{"formula": "gaseous ZrO2", "case": "name: zirconium dioxide", "xc": "PBE0-D3(BJ)//ωB97X-D3(BJ)", "EA_adiab [eV]": 1.62}
{"formula": "gaseous Sb(NHMe)3", "case": "name: tris(methylamido)antimony", "xc": "r2SCAN-D4//ωB97X-D3(BJ)", "remark": "not checked against measurements; the ion is at best metastable", "EA_adiab [eV]": -0.18, "vertical detachment energy (VDE) of the anion [eV]": 0.75}
{"formula": "gaseous GaMe2(nBu)", "case": "name: butyldimethylgallium", "xc": "CCSD(T)//ωB97X-D3(BJ)", "remark": "not checked against measurements; the ion is at best metastable", "EA_adiab [eV]": -0.04, "vertical detachment energy (VDE) of the anion [eV]": 0.71}
{"formula": "gaseous SiF3(hmds)", "case": "name: (bis(trimethylsilyl)amino)trifluorosilane", "xc": "B2GP-PLYP-D3(BJ)//ωB97X-D3(BJ)", "remark": "not checked against measurements; the ion is at best metastable; a dipole-bound anion wouldn't show in this basis", "EA_adiab [eV]": -0.86}
{"formula": "gaseous W(CO)5(CNMe)", "case": "name: pentacarbonyl(methyl isocyanide)tungsten", "xc": "PBE0-D3(BJ)//ωB97X-D3(BJ)", "remark": "not checked against measurements", "EA (adiabatic, anion made up of loosely associated fragments) [eV]": 0.35, "vertical photodetachment energy of the anion (loosely associated fragments) [eV]": 2.81}
{"formula": "gaseous CuCl", "case": "name: copper monochloride", "xc": "B2GP-PLYP-D3(BJ)//ωB97X-D3(BJ)", "remark": "this method's mean absolute error is over its lab check's limit", "EA_adiab [eV]": 1.33}
{"formula": "gaseous Mo(CO)5(PMe3)", "case": "name: pentacarbonyl(trimethylphosphine)molybdenum", "xc": "ωB97M-V//ωB97X-D3(BJ)", "remark": "not checked against measurements", "EA (adiabatic, anion made up of loosely associated fragments) [eV]": 0.09, "vertical photodetachment energy of the anion (loosely associated fragments) [eV]": 2.13}
{"formula": "gaseous V(NtBu)I3", "case": "name: (tert-butylimido)triiodovanadium", "xc": "PBE0-D3(BJ)//ωB97X-D3(BJ)", "remark": "not checked against measurements; the double hybrid and the other functionals disagree", "EA_adiab [eV]": 3.13}